Simulation summary

Crystal & Space group & Method & Effective mass of electrons [m_0] \\
\hline
Cs$_{3}$NbO$_{2}$S$_{2}$ & Imm2 & r2SCAN meta-GGA & 0.64 \\